Gd3Rh2Cd3 (#189) by r2SCAN => net spin moment 2.82 Bohr magnetons per atom
K2Na2Gd4Nb2O13 (#15) by r2SCAN => net spin moment 0.00 Bohr magnetons per atom